Calculated properties

At the PBEsol+DMFT level, Nb2CoSi2 (space group Immm) shows a largest lasting magnetic moment of any d shell in the paramagnetic regime of 0.163 μB, a max. d-shell μ_inst of 1.724 μB and a quasiparticle mass enhancement 1/Z of 1.235.
According to PBEsol+DMFT, the (10-10) surface plane of hexagonal Fe6Ge2P (space group P-62m, hexagonal) (t_film = 16.4 Å) has a largest lasting magnetic moment of any d shell in the paramagnetic regime of 2.318 μB and a max. d-shell μ_inst of 2.601 μB.
At the PBEsol+DMFT level, Ba substituting for La in LaCo4Al (space group P-6m2) (1 in 6) shows a largest lasting magnetic moment of any d shell in the paramagnetic regime of 0.785 μB and a max. d-shell μ_inst of 1.602 μB.
At the PBEsol+DMFT level, a neutral oxygen interstitial in tetragonal perovskite SrNbO3 (space group I4/mcm, tetragonal) (supercell size: 30 atoms) shows a largest lasting magnetic moment of any d shell in the paramagnetic regime of 0.174 μB and a max. d-shell μ_inst of 1.456 μB.
According to PBEsol+DMFT, a neutral copper vacancy defect in orthorhombic copper titanium zirconium sulfide (CuTiZrS4) (space group Imma, orthorhombic) (supercell size: 28 atoms) has a largest lasting magnetic moment of any d shell in the paramagnetic regime of 0.277 μB and a max. d-shell μ_inst of 1.499 μB.
At the PBEsol+DMFT level, orthorhombic rubidium cobalt sulfide (Rb2CoS2) (space group Ibam, orthorhombic) (remark: not the ground state) shows a largest lasting magnetic moment of any d shell in the paramagnetic regime of 2.152 μB and a max. d-shell μ_inst of 2.284 μB.
According to PBEsol+DMFT, neutral aluminum on the germanium site in tetragonal iron aluminum germanide (FeAlGe) (space group I4mm, tetragonal) (supercell size: 27 atoms) has a largest lasting magnetic moment of any d shell in the paramagnetic regime of 0.765 μB and a max. d-shell μ_inst of 1.768 μB.
According to PBEsol+DMFT, ZnCr2SnO6 (space group R3) has a largest lasting magnetic moment of any d shell in the paramagnetic regime of 2.932 μB and a max. d-shell μ_inst of 3.064 μB.
At the PBEsol+DMFT level, rhombohedral barium cobalt nickel oxide (BaCo3NiO8) (space group R-3m, rhombohedral) shows a largest lasting magnetic moment of any d shell in the paramagnetic regime of 0.417 μB and a max. d-shell μ_inst of 1.313 μB.
At the PBEsol+DMFT level, monoclinic nickel aluminum boride (Ni2AlB2) (space group P2/m, monoclinic) shows a largest lasting magnetic moment of any d shell in the paramagnetic regime of 0.000 μB, a max. d-shell μ_inst of 1.016 μB and a quasiparticle mass enhancement 1/Z of 1.114.
At the PBEsol+DMFT level, trigonal V2CrS4Se2 (space group P3m1, trigonal) shows a largest lasting magnetic moment of any d shell in the paramagnetic regime of 0.500 μB and a max. d-shell μ_inst of 2.051 μB.
According to PBEsol+DMFT, the (001) surface plane of orthorhombic Ir6NiGa5 intermetallic (space group Immm, orthorhombic) (t_film = 6.4 Å) has a largest lasting magnetic moment of any d shell in the paramagnetic regime of 0.217 μB, a max. d-shell μ_inst of 1.086 μB and a quasiparticle mass enhancement 1/Z of 1.107.
According to PBEsol+DMFT, tetragonal YRuZn2 intermetallic (space group I4/mmm, tetragonal) has a largest lasting magnetic moment of any d shell in the paramagnetic regime of 0.086 μB, a max. d-shell μ_inst of 1.417 μB and a quasiparticle mass enhancement 1/Z of 1.109.
At the PBEsol+DMFT level, Tl substituting for Al in Nb3Al2C (space group P4132) (1 in 8) shows a largest lasting magnetic moment of any d shell in the paramagnetic regime of 0.079 μB and a max. d-shell μ_inst of 1.700 μB.
According to PBEsol+DMFT, the (100) surface plane of tetragonal titanium manganese antimonide (TiMnSb) (space group P4/nmm, tetragonal) (t_film = 10.2 Å) has a largest lasting magnetic moment of any d shell in the paramagnetic regime of 1.271 μB, a max. d-shell μ_inst of 2.302 μB and a quasiparticle mass enhancement 1/Z of 1.861.
At the PBEsol+DMFT level, a neutral O vacancy (1-fold site) in RbNbAsO5Cl (space group P4/nmm) (36-atom cell) shows a largest lasting magnetic moment of any d shell in the paramagnetic regime of 1.859 μB and a max. d-shell μ_inst of 2.128 μB.
According to PBEsol+DMFT, monoclinic MnN2Cl2 (space group C2/m, monoclinic) (remark: not the ground state) has a largest lasting magnetic moment of any d shell in the paramagnetic regime of 4.870 μB and a max. d-shell μ_inst of 4.883 μB.
According to PBEsol+DMFT, a gallium-on-aluminum substitution in orthorhombic yttrium manganese aluminum sulfide (YMnAlS4) (space group Imma, orthorhombic) (1 in every 4 substituted) (remark: not the ground state) has a largest lasting magnetic moment of any d shell in the paramagnetic regime of 4.768 μB and a max. d-shell μ_inst of 4.793 μB.
According to PBEsol+DMFT, a neutral iron vacancy defect in tetragonal FeIr6Pt intermetallic (space group P4/mmm, tetragonal) (supercell size: 32 atoms) has a largest lasting magnetic moment of any d shell in the paramagnetic regime of 1.703 μB and a max. d-shell μ_inst of 2.371 μB.
At the PBEsol+DMFT level, a slab model of the (110) surface of CrIr4 intermetallic (slab thickness ca. 8 Å, Miller indices {210} in the underlying cubic lattice, Au substitution at the outermost Ir positions) shows a largest lasting magnetic moment of any d shell in the paramagnetic regime of 1.738 μB, a max. d-shell μ_inst of 2.644 μB and a quasiparticle mass enhancement 1/Z of 1.980.
According to PBEsol+DMFT, the (110) surface of Nb5Mn4Ru (space group P4/mmm) (4.3 Å film) has a largest lasting magnetic moment of any d shell in the paramagnetic regime of 1.153 μB, a max. d-shell μ_inst of 2.295 μB and a quasiparticle mass enhancement 1/Z of 1.675.
At the PBEsol+DMFT level, hexagonal niobium zinc tin carbide (Nb4ZnSnC2) (space group P-6m2, hexagonal) shows a largest lasting magnetic moment of any d shell in the paramagnetic regime of 0.068 μB and a max. d-shell μ_inst of 1.714 μB.
At the PBEsol+DMFT level, rhombohedral Pd4Ag intermetallic (space group R-3m, rhombohedral) shows a largest lasting magnetic moment of any d shell in the paramagnetic regime of 0.156 μB and a max. d-shell μ_inst of 0.745 μB.
At the PBEsol+DMFT level, neutral chromium on the niobium site in rhombohedral CrNbCN (space group R3m, rhombohedral) (supercell size: 28 atoms) shows a largest lasting magnetic moment of any d shell in the paramagnetic regime of 2.542 μB and a max. d-shell μ_inst of 2.919 μB.
According to PBEsol+DMFT, monoclinic lithium ruthenium oxide (LiRuO3) (space group C2/m, monoclinic) has a largest lasting magnetic moment of any d shell in the paramagnetic regime of 0.314 μB and a max. d-shell μ_inst of 1.703 μB.
According to PBEsol+DMFT, a neutral Li interstitial in Ni2PbPtO6 (space group R3) (40-atom cell) has a largest lasting magnetic moment of any d shell in the paramagnetic regime of 1.810 μB and a max. d-shell μ_inst of 1.872 μB.
According to PBEsol+DMFT, cubic TiRuAl2 intermetallic (space group F-43m, cubic) has a largest lasting magnetic moment of any d shell in the paramagnetic regime of 0.044 μB and a max. d-shell μ_inst of 1.615 μB.
According to PBEsol+DMFT, a cobalt-on-titanium substitution in hexagonal titanium aluminum nitride (Ti2AlN) (space group P63/mmc, hexagonal) (1 in every 16 substituted) has a largest lasting magnetic moment of any d shell in the paramagnetic regime of 0.923 μB and a max. d-shell μ_inst of 1.611 μB.
According to PBEsol+DMFT, a manganese-on-iron substitution in tetragonal iron palladium nickel nitride (FePdNi2N) (space group P4/mmm, tetragonal) (1 in every 6 substituted) has a largest lasting magnetic moment of any d shell in the paramagnetic regime of 3.528 μB and a max. d-shell μ_inst of 3.696 μB.
At the PBEsol+DMFT level, monoclinic cobalt nickel germanide (Co3NiGe8) (space group C2, monoclinic) shows a largest lasting magnetic moment of any d shell in the paramagnetic regime of 0.085 μB and a max. d-shell μ_inst of 1.352 μB.
According to PBEsol+DMFT, the (001) surface of Ti4VN4 (space group I4/m) (6.3 Å film) has a largest lasting magnetic moment of any d shell in the paramagnetic regime of 1.663 μB and a max. d-shell μ_inst of 2.381 μB.
At the PBEsol+DMFT level, a neutral hafnium vacancy defect in trigonal hafnium cobalt phosphide (HfCo2P2) (space group P-3m1, trigonal) (supercell size: 30 atoms) shows a largest lasting magnetic moment of any d shell in the paramagnetic regime of 0.133 μB and a max. d-shell μ_inst of 1.391 μB.